According to transition-state theory on rev-vdW-DF2//r2SCAN+rVV10, the etch step (*N)2(*NH)SiF + HF(g) → (*N)(*NH)SiF2 + *NH (HF breaking the Si-N back bond (to *N)) on (0001)-oriented β-Si3N4 covered by OH and NH species at respective areal densities of 6.0 and 6.0 per nm² (simulation cell of 1.50 nm²) (remark: r2SCAN+rVV10 missed its lab check on barriers; the saddle may be that of another motion; the surface is metastable, as it has a lower form) has a log10(r/s⁻¹) for barrier crossing per vacant site from the gas at 1 Torr and 25 °C of -11.2, a log10(r/s⁻¹) for barrier crossing per vacant site from the gas at 1 Torr and 250 °C of -5.6, a log10(r/s⁻¹) for barrier crossing per vacant site from the gas at 1 Torr and 600 °C of -2.6, a log₁₀[k(25 °C)/s⁻¹] for reaction from the adsorbed complex of -8.9, a log₁₀[k(250 °C)/s⁻¹] for reaction from the adsorbed complex of -0.2 and a log₁₀[k(600 °C)/s⁻¹] for reaction from the adsorbed complex of 4.5.

At the transition-state theory on rev-vdW-DF2//r2SCAN+rVV10 level, the reaction SiCl2(g) + H* → SiHCl2* (insertion in a surface bond) at a surface Si atom that is rebonded to a step on H-covered Si(001)-2×1 with rebonded SB steps (4.73 nm² cell) (remark: not checked against measurements) shows a log10(rate/s⁻¹) per free site from the gas at 1 Torr, 400 °C of 0.4, a log10(rate/s⁻¹) per free site from the gas at 1 Torr, 600 °C of 0.7, a log10(rate/s⁻¹) per free site from the gas at 1 Torr, 800 °C of 0.9, a log10(rate/s⁻¹) per free site from the gas at 1 Torr, 1000 °C of 1.1, a lg(k/s⁻¹), adsorbed state → TS, at 400 °C of 6.9 and a lg(k/s⁻¹), adsorbed state → TS, at 600 °C of 8.1.

At the transition-state theory on rev-vdW-DF2//r2SCAN+rVV10 level, the reaction Si3H8(g) + H* → Si2H5* + SiH4(g) (exchange with a surface group; the molecule's Si atom gives one of its own H atoms to the leaving group, and takes the surface's) at a surface Ge atom on H-covered Ge(110) (A = 1.36 nm² per surface cell) (remark: not checked against measurements) shows a log10(rate/s⁻¹) per free site from the gas at 1 Torr, 300 °C of -10.4, a log10(rate/s⁻¹) per free site from the gas at 1 Torr, 400 °C of -8.7, a log10(rate/s⁻¹) per free site from the gas at 1 Torr, 500 °C of -7.4, a lg(k/s⁻¹), adsorbed state → TS, at 300 °C of -1.8, a lg(k/s⁻¹), adsorbed state → TS, at 400 °C of 0.3 and a lg(k/s⁻¹), adsorbed state → TS, at 500 °C of 1.8.

At the transition-state theory on RPBE//r2SCAN+rVV10 level, the reaction GeCl2(g) + Cl* → GeCl3* (insertion in a surface bond) at a surface Ge atom next to Ge on Si(001) surface with a 2×1 surface unit cell and Cl termination (A = 2.36 nm² per surface cell) (remark: not checked against measurements) shows a log10(rate/s⁻¹) per free site from the gas at 1 Torr, 400 °C of -9.0, a log10(rate/s⁻¹) per free site from the gas at 1 Torr, 600 °C of -6.6, a log10(rate/s⁻¹) per free site from the gas at 1 Torr, 800 °C of -5.1 and a log10(rate/s⁻¹) per free site from the gas at 1 Torr, 1000 °C of -4.1.

At the transition-state theory on ωB97M-V//r2SCAN+rVV10 level, the reaction O-GaMe2* + H2O → O-GaMe(OH)* + CH4 (co-reactant's ligand exchange; following O-H* + GaMe3 → O-GaMe2* + CH4; the grafted Ga is bonded to one O and one OH of the surface) on hydroxylated wurtzite ZnO(0001) surface with a bridging OH density of 5.6 nm⁻² (A = 1.08 nm² per surface cell) (remark: r2SCAN+rVV10 missed its lab check on barriers; the barrier may be largely the molecule's release from another site; the polar slab has an unscreened field) shows a log10(rate/s⁻¹) per free site from the gas at 1 Torr, 200 °C of 0.5, a log10(rate/s⁻¹) per free site from the gas at 1 Torr, 300 °C of 0.6, a log10(rate/s⁻¹) per free site from the gas at 1 Torr, 400 °C of 0.7, a lg(k/s⁻¹), adsorbed state → TS, at 100 °C of -2.7, a lg(k/s⁻¹), adsorbed state → TS, at 200 °C of 0.6 and a lg(k/s⁻¹), adsorbed state → TS, at 300 °C of 2.8.

At the transition-state theory on r2SCAN+rVV10 level, the reaction SiH4(g) → SiH3* + H* (dissociative adsorption; SiH3 goes to the As atom and H to the Al atom) at two bonded surface atoms (bare Al and bare As) on bare AlAs (110) surface (in-plane supercell area of 1.36 nm²) (remark: this method missed its lab check on barriers) shows a log10(r/s⁻¹) per free site from the gas at 1 Torr and 400 °C of -0.5, a log10(r/s⁻¹) per free site from the gas at 1 Torr and 550 °C of 0.0, a log10(r/s⁻¹) per free site from the gas at 1 Torr and 700 °C of 0.4, a log10(k_f/s⁻¹) at 400 °C starting from the adsorbed pre-reaction complex of 5.8, a log10(k_f/s⁻¹) at 550 °C starting from the adsorbed pre-reaction complex of 6.8 and a log10(k_f/s⁻¹) at 700 °C starting from the adsorbed pre-reaction complex of 7.5.

At the transition-state theory on ωB97M-V//r2SCAN+rVV10 level, the reaction NH3(g) + CH3* → NH2* + CH4(g) (exchange with a surface group; the molecule's H atom bonds to the surface group's C atom, and the rest of the molecule stays on the surface) at a surface Ga atom on H/GaN(0001), with the reaction site excluded from the H coverage (3/4 ML H, with an H-terminated Ga neighbour, 1.05 nm² supercell) (remark: not checked against measurements) shows a log10(rate/s⁻¹) per free site from the gas at 1 Torr, 700 °C of 3.3, a log10(rate/s⁻¹) per free site from the gas at 1 Torr, 900 °C of 3.1, a log10(rate/s⁻¹) per free site from the gas at 1 Torr, 1100 °C of 3.0, a lg(k/s⁻¹), adsorbed state → TS, at 700 °C of 5.0, a lg(k/s⁻¹), adsorbed state → TS, at 900 °C of 6.4 and a lg(k/s⁻¹), adsorbed state → TS, at 1100 °C of 7.4.

According to transition-state theory on rev-vdW-DF2//r2SCAN+rVV10, the etch step (*NH)2(*O)SiF + HF(g) → (*NH)2SiF2 + *OH (HF breaking the Si-O back bond) on amorphous Si2N2O with 1.7 NH2, 3.4 OH and 3.4 NH per nm² (at the Si that starts bonded to F at 1.59, O at 1.64, N at 1.69 and N at 1.71 Å, whose 1.64 Å bond breaks, 1.18 nm² cell) (remark: r2SCAN+rVV10 missed its lab check on barriers; its edge-sharing tetrahedra may be unusually reactive; one patch of a glass that a learned potential made; one site of one small amorphous model; the surface is metastable, as it has a lower form) has a log10(r/s⁻¹) for barrier crossing per vacant site from the gas at 1 Torr and 25 °C of -12.2, a log10(r/s⁻¹) for barrier crossing per vacant site from the gas at 1 Torr and 250 °C of -5.8, a log10(r/s⁻¹) for barrier crossing per vacant site from the gas at 1 Torr and 600 °C of -2.4, a log₁₀[k(25 °C)/s⁻¹] for reaction from the adsorbed complex of -8.8, a log₁₀[k(250 °C)/s⁻¹] for reaction from the adsorbed complex of 0.1 and a log₁₀[k(600 °C)/s⁻¹] for reaction from the adsorbed complex of 4.9.

According to transition-state theory on RPBE//r2SCAN+rVV10, the etch step (*O)SiF3 + CH3F(g) → *OCH3 + SiF4(g) (CH3F breaking the last Si-O back bond; once the site has reacted with 1 HF) on amorphous SiO2 surface with 4.1 fluorine atoms per square nanometer (initial d(Si-F) = 1.56, 1.57, 1.57 Å and d(Si-O) = 1.61 Å at the reacting Si, 1.61 Å bond broken, cell area 1.45 nm²) (remark: r2SCAN+rVV10 missed its lab check on barriers; one patch of a glass that a learned potential made; one site of one small amorphous model; the surface is metastable, as it has a lower form) has a log10(r/s⁻¹) for barrier crossing per vacant site from the gas at 1 Torr and 25 °C of -47.5, a log10(r/s⁻¹) for barrier crossing per vacant site from the gas at 1 Torr and 250 °C of -26.5 and a log10(r/s⁻¹) for barrier crossing per vacant site from the gas at 1 Torr and 600 °C of -15.1.

At the transition-state theory on rev-vdW-DF2//r2SCAN+rVV10 level, the reaction SiH2Cl2(g) → SiH2Cl* + Cl* (dissociative adsorption) at the two atoms of one dimer (bare Si and bare Si) on otherwise H-covered Si(001)-2×1, with one Ga atom just under the site (2.36 nm² cell) (remark: r2SCAN+rVV10 missed its lab check on barriers) shows a log10(rate/s⁻¹) per free site from the gas at 1 Torr, 400 °C of 1.1, a log10(rate/s⁻¹) per free site from the gas at 1 Torr, 600 °C of 1.3, a log10(rate/s⁻¹) per free site from the gas at 1 Torr, 800 °C of 1.4, a log10(rate/s⁻¹) per free site from the gas at 1 Torr, 1000 °C of 1.6, a lg(k/s⁻¹), adsorbed state → TS, at 400 °C of 9.3 and a lg(k/s⁻¹), adsorbed state → TS, at 600 °C of 9.9.

According to transition-state theory on rev-vdW-DF2//r2SCAN+rVV10, the ligand transfer F* + BCl3 → Cl* + BFCl2, which hands Cl to a top Zr atom (originally bonded to 5 F and 3 O) on fluorinated monoclinic ZrO2(-111), with 18.0 F per nm² (1.33 nm² cell) (remark: r2SCAN+rVV10 missed its lab check on barriers; a higher saddle may lie on the way; the starting site has a lower form; the surface is metastable, as it has a lower form) has a log10(rate/s⁻¹) per free site, from the gas at 1 Torr and 150 °C of -2.2, a log10(rate/s⁻¹) per free site, from the gas at 1 Torr and 250 °C of -1.5, a log10(rate/s⁻¹) per free site, from the gas at 1 Torr and 350 °C of -1.1, a log10 of the rate coefficient in s⁻¹ for crossing the activation barrier from the adsorbed state, 150 °C of 5.3, a log10 of the rate coefficient in s⁻¹ for crossing the activation barrier from the adsorbed state, 250 °C of 6.5 and a log10 of the rate coefficient in s⁻¹ for crossing the activation barrier from the adsorbed state, 350 °C of 7.3.

According to transition-state theory on r2SCAN+rVV10, the reaction SiH2Cl2(g) → SiHCl2* + H* (dissociative adsorption) at the two atoms of one dimer (bare Si and bare Si) on clean Si(001)-2x1, one subsurface Sn just under the site (A = 2.36 nm² per surface cell) (remark: this method missed its lab check on barriers) has a log10(rate/s⁻¹) per free site from the gas at 1 Torr, 400 °C of 2.4, a log10(rate/s⁻¹) per free site from the gas at 1 Torr, 600 °C of 2.2, a log10(rate/s⁻¹) per free site from the gas at 1 Torr, 800 °C of 2.1, a log10(rate/s⁻¹) per free site from the gas at 1 Torr, 1000 °C of 2.1, a lg(k/s⁻¹), adsorbed state → TS, at 400 °C of 11.0 and a lg(k/s⁻¹), adsorbed state → TS, at 600 °C of 11.3.

According to transition-state theory on HSE06-D3(BJ)//r2SCAN+rVV10, the reaction SiH4(g) → SiH3* + H* (dissociative adsorption; SiH3 goes to the As atom and H to the Si atom) at the two atoms of one dimer (bare Si and bare As) on clean Si(001)-2×1 (2.36 nm² cell) (remark: r2SCAN+rVV10 missed its lab check on barriers; its electronic state is in doubt) has a log10(rate/s⁻¹) per free site from the gas at 1 Torr, 400 °C of 0.8, a log10(rate/s⁻¹) per free site from the gas at 1 Torr, 600 °C of 1.4, a log10(rate/s⁻¹) per free site from the gas at 1 Torr, 800 °C of 1.8 and a log10(rate/s⁻¹) per free site from the gas at 1 Torr, 1000 °C of 2.1.

At the transition-state theory on r2SCAN+rVV10 level, the reaction SiHCl3(g) → SiCl3* + H* (dissociative adsorption; SiCl3 goes to the C atom and H to the Si atom) at an atom of a step's edge and a top atom bonded to it (bare Si and bare C) on otherwise H-terminated 4H-SiC(000-1) with bilayer steps (A = 2.62 nm² per surface cell) (remark: this method missed its lab check on barriers) shows a log10(rate/s⁻¹) per free site from the gas at 1 Torr, 1100 °C of 2.1, a log10(rate/s⁻¹) per free site from the gas at 1 Torr, 1350 °C of 2.1, a log10(rate/s⁻¹) per free site from the gas at 1 Torr, 1600 °C of 2.1, a lg(k/s⁻¹), adsorbed state → TS, at 1100 °C of 11.3, a lg(k/s⁻¹), adsorbed state → TS, at 1350 °C of 11.4 and a lg(k/s⁻¹), adsorbed state → TS, at 1600 °C of 11.5.

At the transition-state theory on rev-vdW-DF2//r2SCAN+rVV10 level, the reaction SiH3CH3(g) → SiH2CH3* + H* (dissociative adsorption) at the two atoms of one dimer (bare Ge and bare Ge) on clean 2×1 surface of pseudomorphic Si0.75Ge0.25(001) with the Si in-plane lattice parameter (in-plane strain −1.0%) (A = 2.36 nm² per surface cell) (remark: r2SCAN+rVV10 missed its lab check on barriers; one random arrangement of the alloy) shows a log10(rate/s⁻¹) per free site from the gas at 1 Torr, 400 °C of -0.3, a log10(rate/s⁻¹) per free site from the gas at 1 Torr, 600 °C of 0.3, a log10(rate/s⁻¹) per free site from the gas at 1 Torr, 800 °C of 0.7, a log10(rate/s⁻¹) per free site from the gas at 1 Torr, 1000 °C of 1.0, a lg(k/s⁻¹), adsorbed state → TS, at 400 °C of 7.1 and a lg(k/s⁻¹), adsorbed state → TS, at 600 °C of 8.3.

At the transition-state theory on RPBE//r2SCAN+rVV10 level, the etch step *HfF4 + HCl(g) → *HfF4-Cl + H (on 1 O) (HCl splitting its H-Cl bond) on fluorinated (-111) surface of monoclinic HfO2 with 18.3 F atoms per nm² (site with one Hf atom initially bonded to three O (1.96, 1.98, 2.22 Å) and four F (2.01, 2.05, 2.14, 2.34 Å), 1.31 nm² surface cell) (remark: not checked against measurements; the surface is metastable, as it has a lower form) shows a log10(rate/s⁻¹) per free site, from the gas at 1 Torr and 25 °C of -29.6, a log10(rate/s⁻¹) per free site, from the gas at 1 Torr and 250 °C of -16.0 and a log10(rate/s⁻¹) per free site, from the gas at 1 Torr and 600 °C of -8.6.

At the transition-state theory on RPBE//r2SCAN+rVV10 level, the reaction AsH3(g) + CH3* → AsH2* + CH4(g) (exchange with a surface group; the molecule's H atom bonds to the surface group's C atom, and the rest of the molecule stays on the surface) at a surface Ga atom at the trench's edge on β2 phase of the otherwise clean GaAs(001)-(2×4) surface (adjacent As-H group, surface supercell of 2.55 nm²) (remark: not checked against measurements) shows a log10(rate/s⁻¹) per free site from the gas at 1 Torr, 400 °C of -8.5, a log10(rate/s⁻¹) per free site from the gas at 1 Torr, 550 °C of -6.5 and a log10(rate/s⁻¹) per free site from the gas at 1 Torr, 700 °C of -5.1.